Calculated properties

formula  space group  case  theory  average surface stress (f$_{xx}$ + f$_{yy}$)/2 (positive in tension) [N/m]
monoclinic La$_{6}$P$_{3}$SeS$_{2}$  C2/m  (100) slab, La$_{2}$PS-terminated, with La$_{2}$PSe beneath  r2SCAN+rVV10  1.2
Sc2AlSi2  P4/mbm  (310) surface, ending in Si over Sc  DFT-r2SCAN  1.6
Y3GaO  Cmcm  (010) surface, ending in half a plane of O over Y  DFT-r2SCAN  -0.1
Ba2YGaTe5  Cmc21  (100) surface, ending in Ba2YGaTe5 over Ba2YGaTe5  r2SCAN+rVV10  0.1
orthorhombic HfSe$_{3}$  Cmcm  (110) slab, Se-terminated, with Hf beneath  r2SCAN+rVV10  0.3
monoclinic Pd$_{2}$Ca$_{2}$Sb  C2/c  (001) slab, terminated by a half layer of Sb, with Ca beneath  DFT-r2SCAN  0.9
monoclinic In$_{4}$Ag$_{2}$Ca$_{3}$  C2/m  (20$\bar{1}$) slab, terminated by a half layer of Ca, with Ag beneath  DFT-r2SCAN  0.3
tetragonal SnCdAg$_{2}$Te$_{4}$  I$\bar{4}$2m  (001) slab, terminated by a half layer of Ag, with 2 Te beneath  r2SCAN+rVV10  0.3
monoclinic InNiBa  C2/m  (100) slab, In-terminated, with Ba beneath  DFT-r2SCAN  0.1
orthorhombic SnNi$_{2}$P  Pnma  (001) slab, terminated by Ni (out of 4 Ni), with SnP, 3 Ni (out of 4 Ni) and SnP beneath  DFT-r2SCAN  2.5
Mg2Au3Al  Cmmm  (130) surface, ending in half a plane of Au over Au and Mg2Al  DFT-r2SCAN  1.3
cubic TaCu3Te4(110) surface  P-43m, No. 215  terminated by half a plane of Cu2Te2, with CuTaTe2 beneath  r2SCAN+rVV10  0.1
tetragonal Ba$_{4}$RbSb$_{3}$O  I4/mcm  (101) slab, terminated by a half layer of RbBa$_{2}$, with Sb beneath  r2SCAN+rVV10  0.4
MnP-type WP  Pnma  (001) slab, P-terminated, with W beneath  DFT-r2SCAN  3.6
Ag2PdF6  P42/mnm  (110) surface, ending in F over 2 F  DFT-r2SCAN  0.7
IrIn2  Fddd  (001) surface, ending in half a plane of In over In  DFT-r2SCAN  0.6
tetragonal AuAgF$_{4}$  I4/mcm  (001) slab, terminated by a half layer of Au, with 2 F beneath  DFT-r2SCAN  -0.5
orthorhombic Ba(OH)$_{2}$·H$_{2}$O  Pmc2$_{1}$  (110) slab, terminated by O (out of OH), with H (out of OH) and BaH beneath  r2SCAN+rVV10  0.6
Hf4BN3  Pm-3m  (110) surface, ending in half a plane of Hf2N2 over Hf2BN  DFT-r2SCAN  1.7
beta-SiB$_{3}$  -  (011) slab, terminated by 2 B, with SiB$_{3}$ beneath  DFT-r2SCAN  0.0
michenerite (PdBiTe)  -  (110) slab, terminated by a half layer of Te, with BiPd$_{2}$Te beneath  r2SCAN+rVV10  1.3
orthorhombic SnSrBa  Pnma  (001) slab, Ba-terminated, with Sn beneath  DFT-r2SCAN  0.1
γ-Ni$_{3}$Mo  -  (100) slab, Ni3Mo-terminated, with Ni3Mo beneath  DFT-r2SCAN  2.6
triclinic V$_{2}$S$_{3}$  P$\bar{1}$  (010) slab, terminated by a half layer of VS$_{2}$, with a half layer of VS$_{2}$ and V$_{2}$S$_{2}$ beneath  DFT-r2SCAN  0.2